ScAs [P63/mmc], Hf substituting for Sc, 1 in 16 by vdW-DF2 -> density of states within about 0.4 eV of the Fermi level 0.257 states/eV per atom
tetragonal Cd2SnSiAs4 [I-42m], substitutional gallium impurity at the cadmium site, 1/8 substitution by HSE12s -> density of states within about 0.4 eV of the Fermi level 0.126 states/eV per atom
trigonal Ta2V2CN3 [P3m1] by PET-OMat-S (machine-learned potential) -> formation energy -0.62 eV/atom
trigonal ordered Ga0.25Al0.75As [P3m1], substitutional zinc impurity at the aluminum site (site 2 of 3), 1/12 substitution by r2SCAN meta-GGA -> lattice constant a 3.995 Å, lattice constant c 13.20 Å, mean distance from the doped site to its 4 nearest neighbours 2.446 Å, change in volume per atom -0.190 %
InGaS2 [P63mc] by HSEsol -> computed widest gap near the Fermi level 1.891 eV, computed gap between filled and empty levels 1.891 eV
WTiO4, (110) surface slab, thickness ≈ 7 Å, indexed as {100} in the underlying tetragonal cell, Te substituted for the outermost O by DFT (PBEsol) -> computed band gap 0.00 eV
Zr2NiZn3, (10-10) surface slab, ~9 Å thick, indexed on the ordered crystal's axes, outermost Zn replaced by Hg by DFT (PBEsol) -> density of states within about 0.2 eV of the Fermi level 0.977 states/eV per atom, spin polarisation near the Fermi level -1.11 %, largest spin moment on one atom 0.282 μB
(100) tetragonal TaMnPt2 surface [I4/mmm], thickness t = 3.9 Å by HSE03 -> magnetic moment 1.15 μB/atom
(110) tetragonal Sr5MgIn4 surface [P4/mmm], thickness t = 11.4 Å by SCAN+rVV10 (remark: doubtful) -> density of states within about 0.2 eV of the Fermi level 0.651 states/eV per atom
stannite Cu2HgSnS4, substitutional silicon impurity at the sulfur site, 6.25% Si doping by DFT-LDA -> computed gap between filled and empty levels 0.000 eV
orthorhombic Ru2CuAl3 [Cmmm] by BEEF-vdW -> volume 13.5 Å³/atom
Cu2SiSe4 [I-42m], (101) surface, 4.7 Å film by HSE06 hybrid DFT -> density of states within about 0.2 eV of the Fermi level 0.739 states/eV per atom
(001) orthorhombic MgYRh surface [Pnma], thickness t = 12.7 Å by HSE06 hybrid DFT -> density of states within about 0.2 eV of the Fermi level 0.449 states/eV per atom
(001) monoclinic Ir8Rh2Co surface [C2/m], thickness t = 11.6 Å by BLYP -> density of states within about 0.2 eV of the Fermi level 1.351 states/eV per atom, spin polarisation near the Fermi level 2.98 %, largest spin moment on one atom 1.245 μB
PtAg3 [P-6m2], Mg substituting for Ag (next to 12 Ag), 16.7% Mg by r²SCAN+D3(BJ)-ATM+SOC -> density of states within about 0.4 eV of the Fermi level 0.349 states/eV per atom
tetragonal Ga5PAs2Sb2 [I-4m2], neutral antimony-on-arsenic antisite, 30-atom supercell by HSE06 hybrid DFT -> computed widest gap near the Fermi level 0.886 eV, computed gap between filled and empty levels 0.886 eV